Computed values

reaction AlH2(Cp)* → AlH2* + (Cp)* on Al-terminated D023-ZrAl3(110) by harmonic transition-state theory on optB88-vdW//rev-vdW-DF2 (remark: the same calculation in rev-vdW-DF2 missed its lab check on barriers) → 200 °C forward rate constant, log10(k/s⁻¹) 6.9, 300 °C forward rate constant, log10(k/s⁻¹) 7.9, 400 °C forward rate constant, log10(k/s⁻¹) 8.7, log10 of the backward rate constant in site⁻¹ s⁻¹ at 300 °C and unit coverages 10.5, log10 of the reactive sticking coefficient at 300 °C 0.0
H₂O₂* + Cl* → OOH* + HCl* on Mo(110) (8.9 Cl/nm² precoverage), cell cross-section 1.12 nm^2 by harmonic transition-state theory on RPBE//rev-vdW-DF2 (remark: an adsorbed state may be short-lived; only a state on top of the layer, and a chemisorbed one may have been missed; the saddle has no imaginary mode on a rigid slab; the layer rearranges into a higher form than its reference, and a lower one may exist; may be too fast, as any rise to the separated fragments isn't counted; a reactant or product has no intact minimum) → log10 of the forward rate constant in site⁻¹ s⁻¹ at 200 °C and unit coverages 1.0, log10 of the forward rate constant in site⁻¹ s⁻¹ at 300 °C and unit coverages 2.6, log10 of the forward rate constant in site⁻¹ s⁻¹ at 400 °C and unit coverages 3.8
*CHCHCCHO + *O → *CHCHCCO + *OH on Rh(100) by harmonic transition-state theory on r2SCAN+rVV10//rev-vdW-DF2 (remark: the same calculation in rev-vdW-DF2 missed its lab check on barriers) → log10 of the forward rate constant in site⁻¹ s⁻¹ at 200 °C and unit coverages -4.1, log10 of the forward rate constant in site⁻¹ s⁻¹ at 300 °C and unit coverages -1.1, log10 of the forward rate constant in site⁻¹ s⁻¹ at 400 °C and unit coverages 1.0, log10 of the backward rate constant in site⁻¹ s⁻¹ at 300 °C and unit coverages 0.4
breakdown of Hf(NH₂)F₃ already adsorbed on Hf/N-terminated HfN(100) into HfF₃* and NH₂* by harmonic transition-state theory on rev-vdW-DF2 (remark: this method missed its lab check on barriers) → 200 °C forward rate constant, log10(k/s⁻¹) 0.7, 300 °C forward rate constant, log10(k/s⁻¹) 2.9, 400 °C forward rate constant, log10(k/s⁻¹) 4.5, log10 of the backward rate constant in site⁻¹ s⁻¹ at 300 °C and unit coverages 10.6
reaction Hf(CH3)2Cp2* → Hf(CH3)2(Cp)* + (Cp)* on Si-terminated HfSi(210) (axes b < c < a) by harmonic transition-state theory on r2SCAN+rVV10//rev-vdW-DF2 (remark: the same calculation in rev-vdW-DF2 missed its lab check on barriers; DFT didn't follow the whole path) → 200 °C forward rate constant, log10(k/s⁻¹) -0.9, 300 °C forward rate constant, log10(k/s⁻¹) 1.4, 400 °C forward rate constant, log10(k/s⁻¹) 2.9, log10 of the backward rate constant in site⁻¹ s⁻¹ at 300 °C and unit coverages -8.3, log10 of the reactive sticking coefficient at 300 °C -4.9
breakdown of CoH(PF₃)₄ already adsorbed on Co/Si-terminated CoSi₂(110) into CoH(PF₃)₃* and PF₃* by harmonic transition-state theory on optB88-vdW//rev-vdW-DF2 (remark: the same calculation in rev-vdW-DF2 missed its lab check on barriers) → 200 °C forward rate constant, log10(k/s⁻¹) -0.1, 300 °C forward rate constant, log10(k/s⁻¹) 2.4, 400 °C forward rate constant, log10(k/s⁻¹) 4.1, log10 of the backward rate constant in site⁻¹ s⁻¹ at 300 °C and unit coverages -15.8, log10 of the reactive sticking coefficient at 300 °C -9.1
splitting of surface-bound Ru(CH₃C(CH₂)CH₃)Cl₃ into RuCl₃ and CH₃C(CH₂)CH₃ adsorbates on the aluminum/ruthenium-terminated (110) face of RuAl by harmonic transition-state theory on RPBE//rev-vdW-DF2 (remark: the barrier may be far too high, as the path may not begin at the reactant's lowest pose) → 200 °C forward rate constant, log10(k/s⁻¹) 10.7, 300 °C forward rate constant, log10(k/s⁻¹) 11.2, 400 °C forward rate constant, log10(k/s⁻¹) 11.6, log10 of the backward rate constant in site⁻¹ s⁻¹ at 300 °C and unit coverages 10.0
N₂H₄* → NH₂NH* + H* on Ru(101̄5) already carrying 8.9 × 10¹⁴ NH/cm², cell cross-section 1.35 nm^2 by harmonic transition-state theory on RPBE//rev-vdW-DF2 → 200 °C forward rate constant, log10(k/s⁻¹) 3.1, 300 °C forward rate constant, log10(k/s⁻¹) 4.7, 400 °C forward rate constant, log10(k/s⁻¹) 5.8, log10 of the backward rate constant in site⁻¹ s⁻¹ at 300 °C and unit coverages 7.3
reaction Al(dmap)(CH₃)* → Al(CH₃)* + dmap* on Al-terminated Ni₂Al₃(101̄1), dmap: 1-dimethylamino-2-propoxide by harmonic transition-state theory on RPBE//rev-vdW-DF2 (remark: DFT didn't follow the whole path) → 200 °C forward rate constant, log10(k/s⁻¹) 2.1, 300 °C forward rate constant, log10(k/s⁻¹) 3.9, 400 °C forward rate constant, log10(k/s⁻¹) 5.2, log10 of the backward rate constant in site⁻¹ s⁻¹ at 300 °C and unit coverages 1.0
*NH₃ + *O → *NH₂ + *OH on Ir(100) by harmonic transition-state theory on r2SCAN+rVV10//rev-vdW-DF2 (remark: the same calculation in rev-vdW-DF2 missed its lab check on barriers; a lower minimum lies just before the saddle) → log10 of the forward rate constant in site⁻¹ s⁻¹ at 200 °C and unit coverages 7.1, log10 of the forward rate constant in site⁻¹ s⁻¹ at 300 °C and unit coverages 8.0, log10 of the forward rate constant in site⁻¹ s⁻¹ at 400 °C and unit coverages 8.6
elementary step CH₃CHCH₂* → CH₂CHCH₂* + H* at the N/Ti-terminated (100) surface of TiN by harmonic transition-state theory on rev-vdW-DF2 (remark: this method missed its lab check on barriers) → 200 °C forward rate constant, log10(k/s⁻¹) 1.4, 300 °C forward rate constant, log10(k/s⁻¹) 3.2, 400 °C forward rate constant, log10(k/s⁻¹) 4.5, log10 of the backward rate constant in site⁻¹ s⁻¹ at 300 °C and unit coverages 6.6, log10 of the reactive sticking coefficient at 300 °C -8.9
dissociation of adsorbed SiHCl₃ into SiHCl₂* and Cl* on Si-terminated MoSi₂(112) (tetragonal phase) bearing 4.0 PF₃ per nm², cell cross-section 1.24 nm^2 by harmonic transition-state theory on optB88-vdW//rev-vdW-DF2 (remark: the same calculation in rev-vdW-DF2 missed its lab check on clean surfaces' barriers; an adsorbed state may be short-lived; the layer has a lower arrangement that the search missed; the search may have missed a lower arrangement of the layer; only an estimate, as no saddle converged) → 200 °C forward rate constant, log10(k/s⁻¹) 4.6, 300 °C forward rate constant, log10(k/s⁻¹) 5.8, 400 °C forward rate constant, log10(k/s⁻¹) 6.6
reaction Ni(tmeda)Cl2* → Ni(CH3N(CH2)CH2CH2N(CH3)CH3)Cl2* + H* on Ni/Si-terminated NiSi(111) precovered with 2.6 H per nm², 1.54 nm² cell, tmeda: tetramethylethylenediamine by harmonic transition-state theory on RPBE//rev-vdW-DF2 (remark: an adsorbed state may be short-lived; only an estimate, as no saddle converged; may be too fast, as any rise to the separated fragments isn't counted; may be bound too weakly, as this method favours another spin) → 200 °C forward rate constant, log10(k/s⁻¹) -11.1, 300 °C forward rate constant, log10(k/s⁻¹) -6.8, 400 °C forward rate constant, log10(k/s⁻¹) -3.8
the reaction WOF4* → WOF3* + F* on Si-terminated tetragonal WSi2(112) precovered with 14.5 Si per nm², 1.24 nm² cell by harmonic transition-state theory on rev-vdW-DF2 (remark: this method missed its lab check on clean surfaces' barriers; an adsorbed state may be short-lived; the search may have missed a lower arrangement of the layer; may be too fast, as any rise to the separated fragments isn't counted) → 200 °C forward rate constant, log10(k/s⁻¹) 8.8, 300 °C forward rate constant, log10(k/s⁻¹) 9.5, 400 °C forward rate constant, log10(k/s⁻¹) 9.9
reaction SiH₂I₂* → SiHI₂* + H* on Si-terminated MnP-type RhSi(011) (axes b < a < c) precovered with 12.6 Si per nm², cell cross-section 1.58 nm^2 by harmonic transition-state theory on RPBE//rev-vdW-DF2 (remark: the search may have missed a lower arrangement of the layer; the reactant is unbound in this method, so this means little) → 200 °C forward rate constant, log10(k/s⁻¹) 7.9, 300 °C forward rate constant, log10(k/s⁻¹) 8.7, 400 °C forward rate constant, log10(k/s⁻¹) 9.3
the reaction SiH2I2* → SiH2I* + I* on Ru/Si-terminated CsCl-type RuSi(110) precovered with 12.3 F per nm², 0.97 nm² cell by harmonic transition-state theory on rev-vdW-DF2 (remark: this method missed its lab check on clean surfaces' barriers; the surface itself rearranges; the layer rearranges into a lower form than its reference; an adsorbed state may be short-lived; it may split as it lands; the layer has a lower arrangement that the search missed; counts from the reactant's rearranged layer; the top may be too high, as its layer is in a higher form than the reactant's; may include a further rebuilding of the surface; only an estimate, as no saddle converged; further bonds break past the saddle) → 200 °C forward rate constant, log10(k/s⁻¹) -4.3, 300 °C forward rate constant, log10(k/s⁻¹) -1.6, 400 °C forward rate constant, log10(k/s⁻¹) 0.4
surface step Al(CH₃)₂Cl(ads) → Al(CH₃)Cl(ads) + CH₃(ads) on Al-terminated θ-CuAl₂(001) with a preadsorbed hfac coverage of 2.2 nm⁻², 1.83 nm² cell, hfac: hexafluoroacetylacetonate by harmonic transition-state theory on optB88-vdW//rev-vdW-DF2 (remark: the same calculation in rev-vdW-DF2 missed its lab check on clean surfaces' barriers; the layer rearranges into a lower form than its reference; the layer has a lower arrangement that the search missed; counts from the reactant's rearranged layer; the top may be too high, as its layer is in a higher form than the reactant's; the search may have missed a lower arrangement of the layer; may be too fast, as any rise to the separated fragments isn't counted) → 200 °C forward rate constant, log10(k/s⁻¹) 5.9, 300 °C forward rate constant, log10(k/s⁻¹) 7.0, 400 °C forward rate constant, log10(k/s⁻¹) 7.8
MoCl₄(a) + H(a) → MoCl₃(a) + HCl(a) on Mo₅Si₃(110) (Si-terminated) by harmonic transition-state theory on optB88-vdW//rev-vdW-DF2 (remark: the same calculation in rev-vdW-DF2 missed its lab check on barriers; a bond is so stretched that an adsorbate may be little more than its pieces; the barrier may be far too high, as the path may not begin at the reactant's lowest pose; the path may not begin at the reactant's pose; only an estimate, as no saddle converged; further bonds break past the saddle) → log10 of the forward rate constant in site⁻¹ s⁻¹ at 200 °C and unit coverages -7.5, log10 of the forward rate constant in site⁻¹ s⁻¹ at 300 °C and unit coverages -3.8, log10 of the forward rate constant in site⁻¹ s⁻¹ at 400 °C and unit coverages -1.1
the reaction Co(iPr-dad)2* → Co(CH3CH(CH3)NCHCNCH(CH3)CH3)(iPr-dad)* + H* on Co/Si-terminated CoSi(100) precovered with 2.6 CH3 per nm², 1.56 nm² cell, iPr-dad: 1,4-diisopropyl-1,4-diazabutadiene by harmonic transition-state theory on optB88-vdW//rev-vdW-DF2 (remark: the same calculation in rev-vdW-DF2 missed its lab check on clean surfaces' barriers; the program warned about an electronic state; may be too fast, as any rise to the separated fragments isn't counted) → 200 °C forward rate constant, log10(k/s⁻¹) 6.3, 300 °C forward rate constant, log10(k/s⁻¹) 7.5, 400 °C forward rate constant, log10(k/s⁻¹) 8.4
the reaction Sc(Me-amd)Cp2* + H* → ScCp2* + HMe-amd* on Al/Sc-terminated Al3Sc(111) precovered with 6.9 H per nm², 2.03 nm² cell, HMe-amd: N,N'-dimethylacetamidine, Me-amd: N,N'-dimethylacetamidinate by harmonic transition-state theory on optB88-vdW//rev-vdW-DF2 (remark: the same calculation in rev-vdW-DF2 missed its lab check on clean surfaces' barriers; the layer rearranges into a higher form than its reference, and a lower one may exist; the search may have missed a lower arrangement of the layer; only an estimate, as no saddle converged; may be too fast, as any rise to the separated fragments isn't counted) → log10 of the forward rate constant in site⁻¹ s⁻¹ at 200 °C and unit coverages -14.9, log10 of the forward rate constant in site⁻¹ s⁻¹ at 300 °C and unit coverages -10.3, log10 of the forward rate constant in site⁻¹ s⁻¹ at 400 °C and unit coverages -7.0
the reaction Ni(CH2CHCH2)(Cp)* → Ni(cyclo[CCHCHCHCH])(CH2CHCH2)* + H* on Al/Ni-terminated NiAl(110) precovered with 12.8 Al per nm², 0.94 nm² cell by harmonic transition-state theory on r2SCAN+rVV10//rev-vdW-DF2 (remark: the same calculation in rev-vdW-DF2 missed its lab check on clean surfaces' barriers; the surface itself rearranges; a lower path, on which other bonds change too, may exist) → 200 °C forward rate constant, log10(k/s⁻¹) -10.0, 300 °C forward rate constant, log10(k/s⁻¹) -6.0, 400 °C forward rate constant, log10(k/s⁻¹) -3.2
reaction Mo((CH3)3CNH)((CH3)3CN)(NH)* → Mo((CH3)3CNH)((CH3)3CN)N* + H* on Mo/N-terminated β-Mo2N(001) by harmonic transition-state theory on RPBE//rev-vdW-DF2 → 200 °C forward rate constant, log10(k/s⁻¹) 4.9, 300 °C forward rate constant, log10(k/s⁻¹) 6.3, 400 °C forward rate constant, log10(k/s⁻¹) 7.4, log10 of the backward rate constant in site⁻¹ s⁻¹ at 300 °C and unit coverages 4.5
dissociation of TiBr₄* into TiBr₃* and Br* on the Al-terminated Al₃Ti(110) surface precovered with 17.1 Al atoms/nm², cell cross-section 1.4 nm^2 by harmonic transition-state theory on rev-vdW-DF2 (remark: this method missed its lab check on clean surfaces' barriers; DFT didn't follow the whole path; may be too fast, as any rise to the separated fragments isn't counted) → 200 °C forward rate constant, log10(k/s⁻¹) 11.9, 300 °C forward rate constant, log10(k/s⁻¹) 11.9, 400 °C forward rate constant, log10(k/s⁻¹) 12.0, log10 of the reactive sticking coefficient at 300 °C 0.0
reaction Ni(EtCp)2* + O* → Ni(EtCp)* + cyclo[C(CH2CH3)(O)CHCHCHCH]* on Ni(111) by harmonic transition-state theory on optB88-vdW//rev-vdW-DF2 (remark: the same calculation in rev-vdW-DF2 missed its lab check on barriers; the path may rise further; only an estimate, as no saddle converged) → log10 of the forward rate constant in site⁻¹ s⁻¹ at 200 °C and unit coverages 6.8, log10 of the forward rate constant in site⁻¹ s⁻¹ at 300 °C and unit coverages 7.7, log10 of the forward rate constant in site⁻¹ s⁻¹ at 400 °C and unit coverages 8.3, log10 of the backward rate constant in site⁻¹ s⁻¹ at 300 °C and unit coverages 2.3
the reaction Co(EtCp)2* + H* → Co(EtCp)* + EtCpH* on Co(0001), EtCpH: 1-ethylcyclopentadiene by harmonic transition-state theory on r2SCAN+rVV10//rev-vdW-DF2 (remark: the same calculation in rev-vdW-DF2 missed its lab check on barriers; its magnetic state may differ from rev-vdW-DF2's; the path may rise further; an H atom lies under the surface at this top, so a lower path may exist; only an estimate, as no saddle converged) → log10 of the forward rate constant in site⁻¹ s⁻¹ at 200 °C and unit coverages -2.5, log10 of the forward rate constant in site⁻¹ s⁻¹ at 300 °C and unit coverages 0.1, log10 of the forward rate constant in site⁻¹ s⁻¹ at 400 °C and unit coverages 1.9, log10 of the backward rate constant in site⁻¹ s⁻¹ at 300 °C and unit coverages -7.0